Computed values

| crystal | symmetry | system | theory | tin isomer shift referenced to SnO₂ or CaSnO₃ [mm/s] | Sn quadrupole splitting [mm/s] |
|---|---|---|---|---|---|
| L12 Ni₃Sn | Pm3̄m | Sn-119 Mossbauer data | r2SCAN | 1.41 | 0.00 |